Calculations on copper monoselenide (CuSe) [R3m, No. 160] with PBEsol yield a density of states within about 0.2 eV of the Fermi level of 0.749 states/eV per atom. Calculations on ZnSnGeO5 [C2/c, No. 15] with r²SCAN yield a volume of 13.0 Å³/atom. With r²SCAN+rVV10+SOC, we obtain for carbon ditelluride (CTe2) [P4_2/mnm, No. 136] an electron effective mass of 0.62 m_e. Calculations on Co2AlPb2 [P-3m1, No. 164] with r²SCAN yield a density of 9.478 g/cm³, a mean distance to the nearest neighbour of 2.543 Å, a lattice constant a of 4.032 Å, a lattice constant c of 6.960 Å and a mean distance from the Pb site to its 11 nearest neighbours of 3.205 Å. Calculations on Rh5GaAs [P4/mmm, No. 123] (lattice fixed to that of Pt5GaAs) with r²SCAN yield a reflectance at 589 nm of 59.73 %, a refractive index at 589 nm of 3.191, an extinction coefficient at 589 nm of 3.759 and an extinction coefficient at 193 nm of 1.669. With r²SCAN, we obtain for MgCd2Se3 [P3m1, No. 156] (lattice fixed to that of MgCd2S3) a hole mass (harmonic mean over directions) of 0.350 m_e. With PET-OMat-S (machine-learned potential), we obtain for Ba2YAgO4 [P4/mmm, No. 123] (at 10 gigapascals) a volume of 18.6 Å³/atom. With HSE06, we obtain for Pb4Se3Te [P4mm, No. 99] a calculated band gap of 0.56 eV.